Simulation summary

Crystal	Space group	Functional	Remark	Result
Ba3VO5	I4/mcm	r2SCAN+U	the magnetic order is undecided	maximum local moment m_max 0.71 Bohr magnetons; saturation magnetization 0.00 T; energy by which FM order is favored over the best competing order 0.0 meV per magnetic atom
Mn4As2HBr	P-4m2	DFT-r2SCAN	-	maximum local moment m_max 4.15 Bohr magnetons; saturation magnetization 0.00 T; energy by which FM order is favored over the best competing order -187 meV per magnetic atom
Ba3Fe2Sc2As2O5	I4/mmm	DFT-r2SCAN	-	maximum local moment m_max 2.99 Bohr magnetons; saturation magnetization 0.00 T; energy by which FM order is favored over the best competing order -334.8 meV per magnetic atom
V9InSn2	P4/mmm	DFT-r2SCAN	-	maximum local moment m_max 1.50 Bohr magnetons; saturation magnetization 0.00 T; magnitude of the spin polarization at the Fermi level 0.00 %
Ti4O3N	Pm-3m	DFT-r2SCAN	-	maximum local moment m_max 0.71 Bohr magnetons; saturation magnetization 0.04 T; magnitude of the spin polarization at the Fermi level 1 %
Ni2Rh2O5	P1	r2SCAN+U	-	maximum local moment m_max 1.66 Bohr magnetons; saturation magnetization 0.00 T; energy by which FM order is favored over the best competing order -81 meV per magnetic atom
KTlRhMo2O3(PO4)3	P21/m	r2SCAN+U	-	maximum local moment m_max 0.44 Bohr magnetons; saturation magnetization 0.00 T; energy by which FM order is favored over the best competing order -76.2 meV per magnetic atom
Fe9Sn	I4/m	DFT-r2SCAN	-	maximum local moment m_max 2.89 Bohr magnetons; saturation magnetization 2.19 T; magnitude of the spin polarization at the Fermi level 31 %; energy by which FM order is favored over the best competing order 40 meV per magnetic atom
Fe2Pd3Zn	Cmmm	DFT-r2SCAN	-	maximum local moment m_max 3.31 Bohr magnetons; saturation magnetization 0.00 T; magnitude of the spin polarization at the Fermi level 0.00 %; energy by which FM order is favored over the best competing order -20 meV per magnetic atom
NiCr3O6	P-1	r2SCAN+U	-	maximum local moment m_max 2.39 Bohr magnetons; saturation magnetization 0.00 T; energy by which FM order is favored over the best competing order -26 meV per magnetic atom
TiMnAs	P-62m	DFT-r2SCAN	the magnetic order is undecided	maximum local moment m_max 3.03 Bohr magnetons; saturation magnetization 0.20 T; magnitude of the spin polarization at the Fermi level 7 %; energy by which FM order is favored over the best competing order -32 meV per magnetic atom
Li2IrTeSe5	P1	DFT-r2SCAN	the magnetic order is undecided	maximum local moment m_max 0.14 Bohr magnetons; saturation magnetization 0.04 T; magnitude of the spin polarization at the Fermi level 23 %; energy by which FM order is favored over the best competing order 4 meV per magnetic atom